r2SCAN predicts that Hf on In's site next to a vacancy of In in zinc-blende InP [F-43m] (in the lowest form on its migration path) (remark: this method missed its lab check) has a relaxation volume (charge -2, Fermi level at the valence band top) of -19.2 Å³ and a relaxation volume (charge -2, Fermi level at the conduction band bottom) of -46.5 Å³.
PBEsol on r2SCAN geometries predicts that a molybdenum interstitial defect in titanium monosilicide (TiSi) [Pnma] (remark: not checked against measurements; it pushes an atom of Si off its site) has a solution energy (against bulk Mo) of 5.30 eV.
PBEsol gives Ni_i migration in alpha-quartz germanium oxide (path: the lowest for long-range travel along one line, charge +2) (remark: not checked against measurements) a migration barrier of 0.18 eV.
LAK on r2SCAN geometries predicts that a Zn atom (bonded to 4 O; 2.89 Å from the defect) at an O vacancy (charge 0; the missing O was bonded to 2 In and 1 Zn; nearest metals In at 1.6 Å, Zn at 1.6 Å, In at 2.1 Å, Zn at 2.9 Å and Zn at 3.2 Å) in amorphous indium-zinc oxide (1:2 In:Zn) (remark: such values missed their lab check; a learned potential made the glass) has a quadrupole coupling C_Q of ⁶⁷Zn of -19.8 MHz.
r2SCAN+rVV10 predicts that a surface Al atom (bonded to 3 O, and to I of the adsorbate; 0.2 Å above the adsorbate-free surface's top heavy atom) beside intact adsorbed HI on bare α-Al2O3(0001) (coverage 0.73 per nm²) (remark: at best metastable, as a reacted form is lower) has a bond length Al-O of 1.70 Å and a bond length Al-I (to the adsorbate) of 2.81 Å.
HSE06 on r2SCAN geometries predicts that ZnTe (F-43m) with 6.25% of the Zn atoms replaced by Cu (1.1×10²¹ cm⁻³) (periodic array of neutral dopants, at the undoped r2SCAN+rVV10 lattice, no spin-orbit coupling) (remark: not checked against measurements) has a number of free holes per dopant of 1 and a calculated band gap of the undoped host of 2.283 eV.
r2SCAN on PBEsol geometries gives randomly distributed Ir_Cu substitutional defects in copper dialuminide (CuAl2) [I4/mcm] (11.9 per 100 lattice sites, or 36% of the Cu sites) a density of states at the Fermi level of 0.37 states/(eV atom).
r2SCAN+rVV10 gives a single Cu adatom on 1 ML pseudomorphic Ru/Ta(110) (remark: not checked against measurements; the slab's magnetism may be an artefact; the clean slab's structure differs between functionals; the added element's arrangement is assumed) a barrier for exchange with a surface atom of 0.586 eV.
rev-vdW-DF2 gives adsorbed SiH3 on Rh(211) with preadsorbed Cl at 5.6 atoms/nm² (1.07 nm² cell) (remark: an adsorbed state may be short-lived) a shortest bond from adsorbate Si to surface Rh of 2.36 Å, a shortest bond from adsorbate H to surface Rh of 1.65 Å and a longest Si-H bond length within the adsorbate of 1.87 Å.
r2SCAN+rVV10 gives a 5-atom Re cluster on bare rutile TiO2(110) (lowest heaped or upright form) (remark: depends on the slab's thickness) a shortest Re-Re distance within the cluster of 2.36 Å, a shortest distance to a surface O atom of 2.03 Å, a net Bader charge on the cluster of 2.23 e, a net Hirshfeld spin moment on the cluster of 1.0 μB and an adhesion energy against the free cluster frozen in this shape (positive if bound) of 9.81 eV.
PBEsol ΔSCF on r2SCAN+rVV10 geometries gives a C atom (bonded to H and 2 C; one of 5 alike) of intact adsorbed benzaldehyde on OH-terminated m-ZrO2(-111) (4.5 bridging OH nm⁻²) (coverage 0.75 per nm²) (remark: not checked against measurements; a bond of the surface opens) a core-level C 1s binding-energy shift (relative to C bonded to H and 2 C in gaseous benzaldehyde, a mean over 5 such atoms) of -1.26 eV.
r2SCAN-D4//ωB97X-D3(BJ) predicts that an intermediate in the addition reaction CrO2Cl2 + BCl3 → CrO(BCl2O)Cl3 in the gas phase (singlet, with both the old and the new bonds) (remark: not checked against measurements) has an enthalpy at 298 K relative to the separated reactants of 38.5 kJ/mol.
r2SCAN+rVV10 predicts that a bilayer of HfSSe (S-Hf-Se from the bottom) on HfSSe (Se-Hf-S from the bottom) sliding from AcB CaB to AcB AbC stacking (sites lettered from the bottom, anions in capitals) (remark: this method missed its lab check) has a width of a shear domain wall (Frenkel-Kontorova model) of 4.82 nm.
rev-vdW-DF2 gives N2O* → NO* + N*, Ru(0001), 1.9 chd nm⁻² precoverage (1.59 nm² cell, chd: 1,3-cyclohexadiene) a N-N distance in the transition state (breaking bond) of 1.68 Å, a magnitude of the transition state's imaginary frequency (rigid slab) of 329 cm-1, a net Bader charge on the adsorbate in the transition state of -1.30 e and a zero-point correction to the forward barrier of -0.02 eV.
HSE06 on r2SCAN geometries predicts that the recoil ejection of HfCl3 from the surface of chlorinated monoclinic-phase HfO2(-111), 2.3 nm⁻² terminal Cl plus 6.9 nm⁻² bridging Cl (kick along the outward normal to the group HfCl3 as a whole with ligands that it shared with its neighbours, which has 4 Hf-O and 5 Cl-Hf bonds to the surface and whose Hf lies 2.16 Å below the highest atom, 1.31 nm² cell at 0 K) (remark: not checked against measurements) has a frozen-atom removal energy (to take neutral HfCl3 far away with every atom frozen) of 15.21 eV.
r2SCAN on r2SCAN+rVV10 geometries gives the reaction Ca-O + NH3 → Ca-NH2 + H-O of one molecule with one Ca-O bond in vitreous CaMgSi2O6 (at one 2.41 Å bond picked as typical, with the attacked Ca bonded to 7 O, and the leaving O to 1 Si and 3 Ca at angles of 98°, 101° and 161° to the bond) (remark: barely checked against measurements; a learned potential made the glass; other bonds change too; probably about 0.2 eV too low, to judge by coupled cluster on molecules; the search is unsure in glasses with a metal; the attacked bond doesn't fully break; includes a lasting rearrangement of the glass) a transition-state energy (relative to the free gas and the empty glass) of 1.66 eV.